Computed values

Q: What does LDA on r2SCAN+rVV10 geometries give for a free-standing (010) film of 6 cation layers cut from polar orthorhombic (Pca21) HfO2 (polar axis c, 2×1 cell, bare, doped with 1 Si for Hf per 53 Å² cell, dopants in the second cation layer at the face with the higher vacuum level before doping) (remark: not checked against measurements)?
A: The solution energy with α-cristobalite consumed and monoclinic HfO2 released is 0.348 eV per Si and the vacuum-level offset relative to its undoped value (high-E_vac face minus low-E_vac face, labelled prior to doping) is -0.25 eV.

Task: estimate the r2SCAN+rVV10 result for the reaction Si-O + H2 → Si-H + H-O of one molecule with one Si-O bond in amorphous Hf2Si2O5N2 network (typical-bond average, N = 3) (remark: barely checked against measurements; a learned potential made the glass; probably about 0.2 eV too low, to judge by coupled cluster on molecules; the search is unsure in glasses with a metal; at some sites the attacked bond doesn't fully break; the search may have missed a lower form; at some sites a higher saddle may lie on the way).
Answer: transition-state energy relative to the gas-phase molecule and pristine glass 2.58 eV and barrier height from the molecule's lowest-energy configuration adjacent to the bond 2.45 eV

Q: What does r²SCAN give for interstitial Ag in rhombohedral LaAlO3 in R-3c (remark: the guest may have taken a host atom's site)?
A: The Bader charge of the Ag atom in charge state -1 is -0.55 e.

Task: estimate the rev-vdW-DF2 result for the band of the bend of SiH bonded to two N and O (mixed with the torsion of OH bonded to Si; the lower in wavenumber of 2 such; one mode per cell) at the reacting site after the step Hf-O-H* + SiH(NMe2)3 → Hf-O-SiH(NMe2)2* + HNMe2 (earlier: HfCl4 binds at O-H and loses Cl as HCl, then H2O replaces the grafted group's Cl with OH, releasing HCl (three times)) on Q³ α-cristobalite SiO2(101) surface (4.9 SiOH nm⁻²) (A_cell = 1.6 nm²) (remark: such values missed their lab check in r2SCAN+rVV10; the product may have lower forms).
Answer: harmonic normal-mode frequency 769 cm-1

Q: What does r²SCAN give for a Zn atom (bonded to 4 O; to 5 O without the defect; 2.37 Å from the defect) at an O vacancy with one H 3.8 Å away (charge -1; as H on metal; the missing O was bonded to 1 In, 1 Ga and 2 Zn; the metals nearest to the vacant site are Zn at 1.6 Å, In at 1.6 Å, Zn at 2.1 Å, Zn at 2.4 Å and Ga at 2.9 Å) in amorphous In-Ga-Zn oxide (In:Ga:Zn = 1:1:4) (remark: not checked against measurements; a learned potential made the glass; it may ionize in a larger cell; metals trap two of the electrons, and in HSE06 such forms are almost never as stable as charge +1; without the cell's charged background, about 0.2 eV higher per unit of positive charge; with the core hole its sign may differ)?
A: The Zn 1s BE shift (initial state only) vs. mean Zn BE of the defect-free film is 0.06 eV and the initial-state contribution to the Zn 1s binding energy shift, referenced to the same atom with no defect present is 0.20 eV.

Q: What does dielectric-dependent range-separated hybrid r2SCAN give for S substituting for Te in free-standing monolayer GaTe (remark: the defect holds the carrier little better than the perfect sheet does; such values missed their lab check)?
A: The (1+/0) charge transition level above the VBM is 0.06 eV, the donor ionization energy (1+/0) is 2.78 eV and the charge-state transition energy E(+1/0) on the absolute vacuum scale is -6.03 eV.

Task: estimate the HSE06 on r2SCAN geometries result for an O atom (neighbours Zn at 1.98 Å (which has 4 O), In at 2.11 Å (6 O), In at 2.18 Å (6 O), In at 2.19 Å (5 O); 2.28 Å from the defect) at an O vacancy (charge +2; the missing O was bonded to 3 In and 1 Zn; nearest metals In at 2.2 Å, In at 2.4 Å, In at 2.4 Å, Zn at 2.9 Å and Ga at 3.5 Å) in amorphous In-Ga-Zn-O (In:Ga:Zn = 2:1:1) (remark: such values missed their lab check; a learned potential made the glass; includes a lasting rearrangement of the glass; the sign means little, as η is near 1).
Answer: ¹⁷O quadrupole coupling constant (C_Q) 1.43 MHz and EFG asymmetry parameter η 0.90

Task: estimate the PBE0-D3(BJ)/SMD//B3LYP-D4 with no outer waters and a literature proton hydration energy result for the loss of one H⁺ and 2 H2O from [Ce(C3H3O4)(OH)(H2O)6]²⁺ to give [Ce(C3H2O4)(OH)(H2O)4]⁺ in aqueous solution (ligand, in any protonation state: malonate) (remark: the same calculation in ωB97M-V/SMD missed its lab check; the method's mean absolute error on like measurements is 4.1 log units).
Answer: pK_a at 25 °C -2.2

Task: estimate the RPBE//rev-vdW-DF2 result for the reaction Rh(hfac)* + O* → Rh* + CF3C(O)2CHC(CF3)O* on Rh(100) (hfac: hexafluoroacetylacetonate) (remark: this method puts whole depositions too far uphill; a bond is so stretched that an adsorbate may be little more than its pieces).
Answer: reaction energy with each species adsorbed separately 0.52 eV

Q: What does PBE0-D3(BJ) on r2SCAN+rVV10 geometries give for the reaction Si-CH3 + H2S → Si-SH + CH4 of one molecule with one Si-CH3 bond in amorphous Si40C44H60 (SiC:H, [H] = 42 at.%) (typical-bond average, N = 3) (remark: barely checked against measurements; the glass is a bond-switching model; probably about 0.2 eV too low, to judge by coupled cluster on molecules)?
A: The transition-state energy relative to the gas-phase molecule and pristine glass is 2.32 eV and the barrier height from the molecule's lowest-energy configuration adjacent to the bond is 2.07 eV.

Task: estimate the HSE06 result for Li on Ga's site in β-Ga2O3 in C2/m (charge +1, spin 3/2, on the Ga site with 4 O at a mean 1.84 Å, about Cs symmetry, nucleus: Ga with 6 O at 1.93 to 2.06 Å, 2.03 Å from the atom with the most spin, mean of 2 alike) (remark: the ground state is unsure; the isotropic part lacks core polarization).
Answer: isotropic hyperfine parameter a(⁶⁹Ga) -21.2 MHz and axial hyperfine coupling constant b of ⁶⁹Ga (with A∥ = a + 2b) -0.24 MHz

Task: estimate the PBE0-D3(BJ)/SMD//B3LYP-D4 with no outer waters result for the aqueous half-reaction [WOCl(OH)2(H2O)2] + H⁺ + e⁻ ⇌ [WCl(OH)3(H2O)2] (remark: the same calculation in ωB97M-V/SMD missed its lab check; the method's mean absolute error on like measurements is 0.38 V).
Answer: standard reduction potential vs. SHE -0.64 V

Q: What does RPBE//r2SCAN+rVV10 give for the etch step (*Si)Ge(OH)3 + H2O(g) + H2O(g) → *SiH + Ge(OH)4(g) + H2O(g) (H2O breaking the last Ge-Si back bond, with a second H2O as the proton's relay; once the site has reacted with 2 H2O) on Si0.5Ge0.5(100)(2×1) with two H per dimer (one on each atom) (reacting Ge initially has nearest neighbors O at 1.78, 1.79 and 1.80 Å and Si at 2.39 Å and loses its bond to the one at 2.39 Å, 1.22 nm² cell) (remark: not checked against measurements; one random arrangement of the alloy)?
A: The E_coads (both molecules before reaction, negative when bound) is -0.49 eV.

Task: estimate the binary-encounter-Bethe (BEB) theory on Hartree-Fock orbitals with an ωB97M-V threshold result for gaseous AlH3(AsH3) (name: (arsine)trihydridoaluminium) (remark: this method missed its lab check).
Answer: total electron ionization (EI) cross-section maximum 9.81 Å²

Q: What does HSE06 give for a substitutional K impurity at the Zr site in ordered Hf0.5Zr0.5O2 in P21, monoclinic (ordered phase of the alloy)?
A: The d_min(K–O), q = +3 is 2.34 angstrom, the off-centre displacement of the K atom at charge +3 is 0.76 angstrom, the d_min(K–O), q = +1 is 2.34 angstrom, the off-centre displacement of the K atom at charge +1 is 0.40 angstrom, the d_min(K–O), q = -1 is 2.36 angstrom and the off-centre displacement of the K atom at charge -1 is 0.42 angstrom.

Q: What does rev-vdW-DF2//r2SCAN+rVV10 give for the ligand transfer O* + COF2 → O-COF* + F*, which hands F to a top Sn atom (originally bonded to 5 O) on bare rutile SnO2(110) (1.29 nm² cell) (remark: not checked against measurements; sensitive to the slab's thickness)?
A: The reactant adsorption energy before reaction (negative means binding) is -1.31 eV and the ΔE from the separated reactants to the product is -2.18 eV.

Task: estimate the HSE06 on r2SCAN geometries result for an O atom (bonded to 2 In and 2 Zn; 2.98 Å from the defect) at interstitial H (charge -1; as H on metal; nearest metals In at 1.8 Å, In at 2.3 Å, In at 2.5 Å, In at 3.1 Å and In at 3.1 Å) in amorphous In-Zn-O with In:Zn = 5:1 (remark: such values missed their lab check; a learned potential made the glass; usually not the lowest form at this charge; includes a lasting rearrangement of the glass; the sign means little, as η is near 1).
Answer: ¹⁷O quadrupole coupling constant (C_Q) -2.77 MHz

Task: estimate the HSE06-D3(BJ)//r2SCAN+rVV10 result for the reaction Sc* + DME(g) → Sc(DME)* (DME = 1,2-dimethoxyethane) at a top Sc atom (originally bonded to 5 F) on 5-fold site on the ScF3(100) surface (A = 1.62 nm² per surface cell) (remark: not checked against measurements; includes a rearrangement of the surface).
Answer: reaction energy of the ligand uptake step -1.88 eV

Task: estimate the r2SCAN on HSE06 geometries result for a substitutional Mo impurity at the In site paired with a substitutional N impurity at the O site in c-diindium trioxide (charge +1, spin 1/2, on the In site with 6 O at a mean 2.19 Å, about C1 symmetry, nucleus: In with 5 O at 2.16 to 2.19 Å and 1 N at 2.40 Å, 3.31 Å from the atom with the most spin).
Answer: CQ(¹¹⁵In) 169 MHz and atomic spin population (Voronoi partitioning) 0.001 electrons

Task: estimate the rev-vdW-DF2//r2SCAN+rVV10 result for the reaction O-Ti(NMe2)3* → O-Ti(NMe2)(NMeCH2)* + HNMe2 (hydrogen transfer between ligands; following O-H* + Ti(NMe2)4 → O-Ti(NMe2)3* + HNMe2; the grafted Ti is bonded to one O of the surface) on hydroxylated anatase-phase TiO2 (001), terminal OH site density 4.7 per nm² (lateral cell area of 1.28 nm²) (remark: not checked against measurements; the starting surface has a lower form).
Answer: reaction energy ΔEr to the isolated products 2.40 eV, energy of reaction to the separated products, best of the sites examined 1.62 eV, ΔE_rxn (adsorbed products, before desorption) 0.99 eV and desorption energy of the gas-phase product 1.41 eV

Task: estimate the DD-PBE0 on HSE06 geometries result for a substitutional Hf impurity at the La site paired with a substitutional Hf impurity at the La site in A-lanthanum sesquioxide (charge -1, spin 1/2, about C1 symmetry, nucleus: Hf with 5 O at 2.05 to 2.16 Å, part of the defect, 7.63 Å from the atom with the most spin) (remark: this charge is never the stable one; the cell is far too small for this state).
Answer: atomic spin population (Voronoi partitioning) 0.002 electrons

Task: estimate the HSE06 on r2SCAN geometries result for an O atom (bonded to 3 Ga; 3.94 Å from the defect) at interstitial H (charge -1; as a hydroxyl; nearest metals Ga at 2.4 Å, Ga at 2.5 Å, Ga at 2.6 Å, Ga at 2.8 Å and Zn at 3.0 Å) in amorphous Ga-Zn-O with Ga:Zn = 2:1 (remark: such values missed their lab check; a learned potential made the glass; metals trap two of the electrons; includes a lasting rearrangement of the glass).
Answer: ¹⁷O quadrupole coupling constant (C_Q) 6.75 MHz

Q: What does LAK on r2SCAN geometries give for a Zn atom (bonded to 4 O; 2.41 Å from the defect) at interstitial H (charge +1; as a hydroxyl; nearest metals Zn at 2.3 Å, Zn at 2.3 Å, Zn at 2.4 Å, Zn at 2.6 Å and Zn at 2.9 Å) in amorphous Ga-Zn-O with Ga:Zn = 1:5 (remark: such values missed their lab check; a learned potential made the glass)?
A: The QCC C_Q for Zn-67 is -29.4 MHz.

Task: estimate the PBEsol ΔSCF on r2SCAN+rVV10 geometries result for a C atom (in a molecule with no bond to the surface; bonded to 3 H and N; one of 8 alike) of intact adsorbed Hf(NMe2)4 on Si3N4(0001) (β phase, NH2: 6.0 nm⁻², NH: 6.0 nm⁻²) (at a coverage of 0.67/nm²) (remark: not checked against measurements).
Answer: C 1s core-level shift (CLS) vs. C bonded to 3 H and N in gas-phase TDMAH, averaged over 8 such atoms -0.65 eV